Computed values

Q: What does DFT-LDA give for orthorhombic In3GaP3As (space group Pmm2) (remark: doubtful: it includes the strain energy of another functional's geometry)?
A: The heat of formation is -0.23 eV per atom.

Q: What does PET-OMat-S+D3(BJ) (machine-learned potential) give for alpha′-Ga2S3 (space group Cc)?
A: The heat of formation is -0.77 eV per atom.
As measured, Ga2S3 (Cc) has a formation enthalpy of -122.8 kcal/mol (298 K).

Q: What does r²SCAN+SOC give for cubic W6PtGa intermetallic (space group Pm-3)?
A: The heat of formation is 0.03 eV per atom.

Task: estimate the MS-B86bl result for orthorhombic V3Ag intermetallic (space group Cmmm).
Answer: heat of formation 0.11 eV per atom

Q: What does DFT (PBEsol) give for trigonal RbPtO6Br (space group P312)?
A: The heat of formation is -0.46 eV per atom.

Q: What does DFT (PBEsol) give for cubic Sr3PBr3 (space group Pm-3m)?
A: The heat of formation is -1.92 eV per atom.

Task: estimate the MACE-MPA-0+D3(BJ) (machine-learned potential) result for rhombohedral PbLa2SnO6 (lead lanthanum tin oxide) (space group R3).
Answer: heat of formation -2.62 eV per atom

Task: estimate the DFT-LDA result for orthorhombic Ta2MnVPt4 intermetallic (space group Cmmm) (remark: doubtful: it includes the strain energy of another functional's geometry).
Answer: heat of formation -0.56 eV per atom